Relaxed structures from a DFT study of the etch step CH2F2(g) → CH2F (on 1 N) + F (on 1 Si), with the surface's N-Si parted (CH2F2 breaking its C-F bond) on bare β-Si3N4(10-10)

They can include metastable forms, forms that only their symmetry keeps from distorting, and reference structures, such as a clean host or a free molecule. Many lattices were held, and may come from another functional. Learned potentials proposed many of the starting structures, and made any amorphous part.

A slab (1 C, 2 F, 14 H, 48 N and 36 Si atoms), relaxed in r2SCAN+rVV10 with the first 48 atoms held:
101
Lattice="11.5584 0 0 -1.5723 11.451 0 0 0 22.5" pbc="T T F"
H 10.957 0.417 6
H 8.768 2.325 6
H 6.58 4.234 6
H 4.391 6.142 6
H 2.203 8.051 6
H 0.014 9.96 6
H 4.838 0.961 7.159
H 2.649 2.869 7.159
H 0.461 4.778 7.159
H 9.831 6.686 7.159
H 7.642 8.595 7.159
H 5.454 10.504 7.159
Si 10.872 0.317 7.477
Si 8.683 2.225 7.477
Si 6.495 4.134 7.477
Si 4.306 6.042 7.477
Si 2.118 7.951 7.477
Si -0.071 9.859 7.477
N 5.232 0.477 7.955
N 9.247 0.663 7.975
N 3.044 2.386 7.955
N 7.058 2.571 7.975
N 0.855 4.294 7.955
N 4.87 4.48 7.975
N 10.225 6.203 7.955
N 2.681 6.388 7.975
N 8.037 8.111 7.955
N 0.493 8.297 7.975
N 5.848 10.02 7.955
N 9.863 10.205 7.975
N 0.355 1.511 8.179
N 9.725 3.42 8.179
N 7.536 5.328 8.179
N 5.348 7.237 8.179
N 3.159 9.145 8.179
N 0.971 11.054 8.179
Si 1.998 1.187 8.629
Si -0.191 3.095 8.629
Si 9.18 5.003 8.629
Si 6.991 6.912 8.629
Si 4.803 8.82 8.629
Si 2.614 10.729 8.629
Si 6.138 1.516 8.997
Si 3.95 3.425 8.997
Si 1.761 5.333 8.997
Si -0.427 7.242 8.997
Si 8.943 9.15 8.997
Si 6.754 11.059 8.997
N 7.275 0.603 9.91
N 5.062 2.515 9.914
N 2.897 4.421 9.905
N 0.69 6.34 9.912
N 10.084 8.24 9.91
N 7.869 10.15 9.907
N 2.798 10.912 10.334
N -0.042 3.241 10.358
N 7.141 7.057 10.358
N 1.973 1.144 10.456
N 9.15 4.947 10.468
N 4.781 8.767 10.458
Si 3.454 0.533 11.37
Si 1.195 2.53 11.393
Si 10.644 4.372 11.395
Si 8.376 6.347 11.396
Si 6.265 8.187 11.392
Si 3.98 10.158 11.377
Si 7.371 0.736 11.658
Si 5.198 2.624 11.663
Si 2.994 4.567 11.652
Si 0.829 6.474 11.669
Si 10.203 8.38 11.667
Si 8.016 10.263 11.656
Si 8.069 3.713 11.826
Si 3.69 7.547 11.794
Si -0.671 11.345 11.803
N 6.959 2.455 11.888
N 2.59 6.283 11.873
N 9.771 10.096 11.876
N 9.086 0.474 12.026
N 4.709 4.288 12.027
N 0.343 8.119 12.095
N 0.212 1.352 12.336
Si 10.153 1.68 12.283
N 9.609 3.237 12.346
N 7.388 5.173 12.348
Si 5.771 5.5 12.284
N 5.226 7.056 12.334
N 3.006 8.996 12.306
N 0.861 10.864 12.299
N 4.256 1.512 12.388
N 2.07 3.454 12.38
N -0.107 5.354 12.378
N 9.237 7.286 12.376
N 7.055 9.181 12.384
N 4.846 11.087 12.385
Si 1.382 9.3 12.593
H 2.463 11.357 14.175
F 1.525 9.448 14.4
H 3.543 9.928 14.728
C 2.63 10.507 14.85
F 2.305 10.741 16.092

A slab (1 C, 2 F, 14 H, 48 N and 36 Si atoms), relaxed in r2SCAN+rVV10 with the first 48 atoms held:
101
Lattice="11.5584 0 0 -1.5723 11.451 0 0 0 22.5" pbc="T T F"
H 10.957 0.417 6
H 8.768 2.325 6
H 6.58 4.234 6
H 4.391 6.142 6
H 2.203 8.051 6
H 0.014 9.96 6
H 4.838 0.961 7.159
H 2.649 2.869 7.159
H 0.461 4.778 7.159
H 9.831 6.686 7.159
H 7.642 8.595 7.159
H 5.454 10.504 7.159
Si 10.872 0.317 7.477
Si 8.683 2.225 7.477
Si 6.495 4.134 7.477
Si 4.306 6.042 7.477
Si 2.118 7.951 7.477
Si -0.071 9.859 7.477
N 5.232 0.477 7.955
N 9.247 0.663 7.975
N 3.044 2.386 7.955
N 7.058 2.571 7.975
N 0.855 4.294 7.955
N 4.87 4.48 7.975
N 10.225 6.203 7.955
N 2.681 6.388 7.975
N 8.037 8.111 7.955
N 0.493 8.297 7.975
N 5.848 10.02 7.955
N 9.863 10.205 7.975
N 0.355 1.511 8.179
N 9.725 3.42 8.179
N 7.536 5.328 8.179
N 5.348 7.237 8.179
N 3.159 9.145 8.179
N 0.971 11.054 8.179
Si 1.998 1.187 8.629
Si -0.191 3.095 8.629
Si 9.18 5.003 8.629
Si 6.991 6.912 8.629
Si 4.803 8.82 8.629
Si 2.614 10.729 8.629
Si 6.138 1.516 8.997
Si 3.95 3.425 8.997
Si 1.761 5.333 8.997
Si -0.427 7.242 8.997
Si 8.943 9.15 8.997
Si 6.754 11.059 8.997
N 7.248 0.576 9.929
N 5.07 2.524 9.905
N 2.9 4.433 9.92
N 0.689 6.329 9.92
N 10.072 8.231 9.905
N 7.879 10.158 9.912
N 2.79 10.892 10.341
N -0.041 3.226 10.358
N 7.11 7.049 10.366
N 4.9 8.913 10.384
N 1.995 1.14 10.454
N 9.13 4.932 10.475
Si 3.938 10.052 11.292
Si 3.439 0.5 11.406
Si 1.19 2.485 11.384
Si 10.641 4.35 11.396
Si 8.363 6.359 11.402
Si 6.22 8.214 11.352
Si 7.418 0.799 11.628
Si 5.199 2.622 11.649
Si 2.971 4.519 11.676
Si 0.777 6.475 11.687
Si 10.222 8.372 11.663
Si 8.009 10.24 11.662
Si 8.083 3.736 11.803
N 6.969 2.474 11.858
N 9.754 10.072 11.904
Si -0.674 11.3 11.883
N 9.083 0.464 12.028
N 4.699 4.279 12.032
N 2.517 6.204 12.015
N 0.356 8.13 12.037
Si 3.577 7.44 12.169
N 0.201 1.326 12.34
Si 10.151 1.668 12.311
N 9.603 3.221 12.341
N 7.38 5.178 12.347
Si 5.766 5.494 12.255
N 5.197 7.055 12.334
N 0.865 10.841 12.339
N 4.844 11.074 12.317
N 4.321 1.466 12.368
N 2.066 3.387 12.388
N -0.15 5.345 12.389
N 9.223 7.303 12.372
N 3.016 8.991 12.364
N 6.997 9.192 12.384
Si 1.34 9.269 12.798
C 4.784 10.985 13.756
H 5.262 10.071 14.121
H 3.765 11.121 14.129
F 7.11 0.607 14.254
F 1.302 9.125 14.375

A slab (1 C, 2 F, 14 H, 48 N and 36 Si atoms), relaxed in r2SCAN+rVV10 with the first 48 atoms held:
101
Lattice="11.5584 0 0 -1.5723 11.451 0 0 0 22.5" pbc="T T F"
H 10.957 0.417 6
H 8.768 2.325 6
H 6.58 4.234 6
H 4.391 6.142 6
H 2.203 8.051 6
H 0.014 9.96 6
H 4.838 0.961 7.159
H 2.649 2.869 7.159
H 0.461 4.778 7.159
H 9.831 6.686 7.159
H 7.642 8.595 7.159
H 5.454 10.504 7.159
Si 10.872 0.317 7.477
Si 8.683 2.225 7.477
Si 6.495 4.134 7.477
Si 4.306 6.042 7.477
Si 2.118 7.951 7.477
Si -0.071 9.859 7.477
N 5.232 0.477 7.955
N 9.247 0.663 7.975
N 3.044 2.386 7.955
N 7.058 2.571 7.975
N 0.855 4.294 7.955
N 4.87 4.48 7.975
N 10.225 6.203 7.955
N 2.681 6.388 7.975
N 8.037 8.111 7.955
N 0.493 8.297 7.975
N 5.848 10.02 7.955
N 9.863 10.205 7.975
N 0.355 1.511 8.179
N 9.725 3.42 8.179
N 7.536 5.328 8.179
N 5.348 7.237 8.179
N 3.159 9.145 8.179
N 0.971 11.054 8.179
Si 1.998 1.187 8.629
Si -0.191 3.095 8.629
Si 9.18 5.003 8.629
Si 6.991 6.912 8.629
Si 4.803 8.82 8.629
Si 2.614 10.729 8.629
Si 6.138 1.516 8.997
Si 3.95 3.425 8.997
Si 1.761 5.333 8.997
Si -0.427 7.242 8.997
Si 8.943 9.15 8.997
Si 6.754 11.059 8.997
N 7.273 0.602 9.911
N 5.063 2.517 9.912
N 2.895 4.42 9.905
N 0.69 6.34 9.912
N 10.084 8.24 9.909
N 7.87 10.151 9.906
N 2.798 10.913 10.334
N -0.042 3.241 10.358
N 7.141 7.057 10.358
N 1.971 1.14 10.457
N 9.151 4.949 10.467
N 4.786 8.772 10.456
Si 3.458 0.534 11.374
Si 1.193 2.53 11.393
Si 10.642 4.372 11.394
Si 8.377 6.348 11.395
Si 6.264 8.189 11.391
Si 3.98 10.154 11.372
Si 7.368 0.735 11.66
Si 5.199 2.626 11.66
Si 2.994 4.566 11.653
Si 0.827 6.473 11.669
Si 10.204 8.381 11.665
Si 8.017 10.264 11.654
Si 8.068 3.713 11.829
Si 3.687 7.543 11.807
Si -0.668 11.348 11.794
N 6.959 2.454 11.888
N 2.588 6.279 11.876
N 9.774 10.098 11.872
N 9.084 0.474 12.025
N 4.71 4.29 12.025
N 0.343 8.119 12.092
N 0.211 1.351 12.336
Si 10.152 1.679 12.282
N 9.609 3.237 12.346
N 7.389 5.174 12.348
Si 5.771 5.501 12.283
N 5.227 7.058 12.334
N 3.004 8.996 12.303
N 0.862 10.866 12.302
N 4.255 1.519 12.388
N 2.068 3.453 12.382
N -0.109 5.354 12.379
N 9.238 7.287 12.375
N 7.056 9.182 12.382
N 4.838 11.087 12.386
Si 1.382 9.299 12.594
H 3.257 10.668 14.161
F 1.504 9.461 14.397
H 3.259 0.078 14.712
C 2.395 10.713 14.838
F 2.676 10.433 16.08

A slab (1 C, 2 F, 14 H, 48 N and 36 Si atoms), relaxed in r2SCAN+rVV10 with the first 48 atoms held:
101
Lattice="11.5584 0 0 -1.5723 11.451 0 0 0 22.5" pbc="T T F"
H 10.957 0.417 6
H 8.768 2.325 6
H 6.58 4.234 6
H 4.391 6.142 6
H 2.203 8.051 6
H 0.014 9.96 6
H 4.838 0.961 7.159
H 2.649 2.869 7.159
H 0.461 4.778 7.159
H 9.831 6.686 7.159
H 7.642 8.595 7.159
H 5.454 10.504 7.159
Si 10.872 0.317 7.477
Si 8.683 2.225 7.477
Si 6.495 4.134 7.477
Si 4.306 6.042 7.477
Si 2.118 7.951 7.477
Si -0.071 9.859 7.477
N 5.232 0.477 7.955
N 9.247 0.663 7.975
N 3.044 2.386 7.955
N 7.058 2.571 7.975
N 0.855 4.294 7.955
N 4.87 4.48 7.975
N 10.225 6.203 7.955
N 2.681 6.388 7.975
N 8.037 8.111 7.955
N 0.493 8.297 7.975
N 5.848 10.02 7.955
N 9.863 10.205 7.975
N 0.355 1.511 8.179
N 9.725 3.42 8.179
N 7.536 5.328 8.179
N 5.348 7.237 8.179
N 3.159 9.145 8.179
N 0.971 11.054 8.179
Si 1.998 1.187 8.629
Si -0.191 3.095 8.629
Si 9.18 5.003 8.629
Si 6.991 6.912 8.629
Si 4.803 8.82 8.629
Si 2.614 10.729 8.629
Si 6.138 1.516 8.997
Si 3.95 3.425 8.997
Si 1.761 5.333 8.997
Si -0.427 7.242 8.997
Si 8.943 9.15 8.997
Si 6.754 11.059 8.997
N 7.274 0.602 9.911
N 5.064 2.518 9.912
N 2.895 4.42 9.905
N 0.69 6.34 9.912
N 10.084 8.24 9.909
N 7.87 10.151 9.906
N 2.798 10.913 10.335
N -0.042 3.241 10.358
N 7.142 7.057 10.358
N 1.972 1.141 10.458
N 9.152 4.95 10.467
N 4.786 8.773 10.456
Si 3.459 0.535 11.377
Si 1.195 2.53 11.393
Si 10.643 4.373 11.394
Si 8.377 6.349 11.395
Si 6.265 8.19 11.391
Si 3.98 10.155 11.373
Si 7.369 0.736 11.659
Si 5.2 2.628 11.659
Si 2.995 4.567 11.653
Si 0.828 6.474 11.668
Si 10.204 8.381 11.665
Si 8.018 10.265 11.654
Si 8.069 3.714 11.828
Si 3.688 7.544 11.81
Si -0.667 11.348 11.798
N 6.96 2.456 11.886
N 2.589 6.28 11.877
N 9.775 10.099 11.872
N 9.086 0.475 12.024
N 4.711 4.292 12.023
N 0.344 8.12 12.089
N 0.212 1.353 12.337
Si 10.154 1.681 12.281
N 9.61 3.238 12.346
N 7.39 5.175 12.348
Si 5.773 5.502 12.283
N 5.228 7.058 12.334
N 3.006 8.997 12.306
N 0.864 10.867 12.307
N 4.256 1.522 12.388
N 2.067 3.455 12.382
N -0.109 5.356 12.379
N 9.24 7.287 12.376
N 7.059 9.182 12.382
N 4.84 11.088 12.385
Si 1.382 9.3 12.592
H 3.231 10.671 14.165
F 1.495 9.445 14.4
H 3.242 0.042 14.796
C 2.385 10.677 14.865
F 2.706 10.348 16.086

A slab (1 C, 2 F, 14 H, 48 N and 36 Si atoms), relaxed in r2SCAN+rVV10 with the first 48 atoms held:
101
Lattice="11.5584 0 0 -1.5723 11.451 0 0 0 22.5" pbc="T T F"
H 10.957 0.417 6
H 8.768 2.325 6
H 6.58 4.234 6
H 4.391 6.142 6
H 2.203 8.051 6
H 0.014 9.96 6
H 4.838 0.961 7.159
H 2.649 2.869 7.159
H 0.461 4.778 7.159
H 9.831 6.686 7.159
H 7.642 8.595 7.159
H 5.454 10.504 7.159
Si 10.872 0.317 7.477
Si 8.683 2.225 7.477
Si 6.495 4.134 7.477
Si 4.306 6.042 7.477
Si 2.118 7.951 7.477
Si -0.071 9.859 7.477
N 5.232 0.477 7.955
N 9.247 0.663 7.975
N 3.044 2.386 7.955
N 7.058 2.571 7.975
N 0.855 4.294 7.955
N 4.87 4.48 7.975
N 10.225 6.203 7.955
N 2.681 6.388 7.975
N 8.037 8.111 7.955
N 0.493 8.297 7.975
N 5.848 10.02 7.955
N 9.863 10.205 7.975
N 0.355 1.511 8.179
N 9.725 3.42 8.179
N 7.536 5.328 8.179
N 5.348 7.237 8.179
N 3.159 9.145 8.179
N 0.971 11.054 8.179
Si 1.998 1.187 8.629
Si -0.191 3.095 8.629
Si 9.18 5.003 8.629
Si 6.991 6.912 8.629
Si 4.803 8.82 8.629
Si 2.614 10.729 8.629
Si 6.138 1.516 8.997
Si 3.95 3.425 8.997
Si 1.761 5.333 8.997
Si -0.427 7.242 8.997
Si 8.943 9.15 8.997
Si 6.754 11.059 8.997
N 7.283 0.613 9.899
N 5.073 2.526 9.901
N 2.897 4.423 9.902
N 0.68 6.322 9.895
N 10.068 8.229 9.892
N 7.872 10.152 9.904
N 2.787 10.9 10.349
N -0.031 3.252 10.365
N 7.148 7.068 10.365
N 1.971 1.124 10.479
N 9.165 4.965 10.477
N 4.767 8.767 10.479
Si 3.471 0.53 11.411
Si 1.208 2.536 11.404
Si 10.665 4.392 11.407
Si 8.39 6.371 11.406
Si 6.269 8.203 11.404
Si 3.975 10.171 11.412
Si 7.386 0.757 11.644
Si 5.218 2.645 11.646
Si 3.011 4.584 11.646
Si 0.85 6.491 11.622
Si 10.216 8.401 11.618
Si 8.031 10.284 11.648
Si 8.091 3.738 11.827
Si 3.703 7.575 11.823
Si -0.642 11.365 11.817
N 6.982 2.48 11.865
N 2.603 6.304 11.856
N 9.793 10.112 11.861
N 9.107 0.497 12.005
N 4.729 4.314 12.004
N 0.36 8.143 11.962
Si 10.171 1.701 12.287
Si 5.788 5.522 12.287
N 0.226 1.367 12.357
N 4.268 1.554 12.372
N 9.631 3.262 12.362
N 2.067 3.488 12.38
N 7.409 5.197 12.363
N -0.093 5.402 12.386
N 5.24 7.075 12.358
N 9.276 7.309 12.381
N 3.012 9.012 12.377
N 7.09 9.186 12.383
N 0.875 10.872 12.374
N 4.88 11.103 12.369
Si 1.376 9.291 12.593
H 0.124 7.024 14.271
F 1.084 8.928 14.361
H -0.973 8.509 14.517
C -0.079 7.956 14.804
F 0.098 7.889 16.096
